First-principles data

TASK predicts that a Ga dangling bond (backed by three As) with added H near the interface of HfO2 on GaAs(110) (0.9 Å into the GaAs from interface 1, the upper (110) face of GaAs against HfO2) (remark: one site in one model; shallow levels aren't counted; a lower structure may be missing) has a q(EF = E_VBM), GaAs of 0.00 e and a stable charge state for the Fermi level at the GaAs conduction band minimum of -2 e.
TASK predicts that a dangling bond on an As atom bonded to two Ga and one Al, close to the interface of As-terminated GaAs(001) with Al2O3 (1.0 Å into the GaAs from interface 2, the lower As-terminated (001) face of GaAs against Al2O3) (remark: one site in one model; shallow levels aren't counted) has a q(EF = E_VBM), GaAs of 1 e and a stable charge state for the Fermi level at the GaAs conduction band minimum of -1 e.